We ran rVV10 on monoclinic ordered SnS₀.₂₅SeTe₀.₇₅ (space group Pm) (on the lattice of Mo4SSe4Te3) and found that its density of states within about 0.4 eV of the Fermi energy is 0.365 states/eV per atom.
When trigonal ordered Ta₀.₅Nb₁.₅VN₃ (space group P3m1) (+1.5% biaxial strain in the (0001) plane) is calculated with DFT-LDA, the density of states within about 0.4 eV of the Fermi energy is 0.205 states/eV per atom.
When orthorhombic MnFePtCo (space group Pmmm) (-0.5% biaxial strain in the (100) plane) is calculated with GGA-PBEsol, the density of states within about 0.4 eV of the Fermi energy is 1.165 states/eV per atom and the maximum local spin moment is 2.673 μB.
When cubic La₄Rh₃ (space group I4̄3d) is calculated with LAK, the density of states within about 0.4 eV of the Fermi energy is 0.541 states/eV per atom.
We ran SCAN on trigonal ReW₂O₉ (space group P3̄m1) and found that its density of states within about 0.4 eV of the Fermi energy is 0.141 states/eV per atom.
We ran vdW-DF-cx on orthorhombic NbWTi₂O₈ (space group Immm) (+4.5% uniaxial strain along [100]) and found that its density of states within about 0.4 eV of the Fermi energy is 0.619 states/eV per atom, its E_strained − E_unstrained is 17.73 meV/atom and its uniaxial stress (tension positive) is 10.88 GPa.
We ran optB88-vdW on hexagonal W₃ZrS₄Se₄ (space group P6̄m2) (+2.4% biaxial strain in the (0001) plane) and found that its density of states within about 0.4 eV of the Fermi energy is 0.175 states/eV per atom, its E_strained − E_unstrained is 14.05 meV/atom and its avg. in-plane stress (+ = tension) is 4.571 GPa.
We ran rev-vdW-DF2 on monoclinic TiPt₃Se₈ (space group C2/m) (+2.4% biaxial strain in the (100) plane) and found that its density of states within about 0.4 eV of the Fermi energy is 0.364 states/eV per atom, its E_strained − E_unstrained is 10.11 meV/atom and its avg. in-plane stress (+ = tension) is 3.155 GPa.